Simulation summary

HSE predicts that Rh_i in alpha-Al2O3 (R-3c, No. 167) (charge 0, spin 1/2, about C1 symmetry, nucleus: Rh with 5 O at 2.03 to 2.41 Å and 1 Al at 2.16 Å, part of the defect and with the most spin) (remark: transition-metal guests' couplings missed their lab check; the orbital term is left out, and may be large) has a smallest-magnitude eigenvalue of the ¹⁰³Rh hyperfine tensor A of 70.3 MHz, a principal component of the ¹⁰³Rh A tensor intermediate in absolute value of 84.0 MHz, a principal component of the ¹⁰³Rh A tensor largest in absolute value of 153 MHz and an A_iso core-polarization term for ¹⁰³Rh of 16.1 MHz.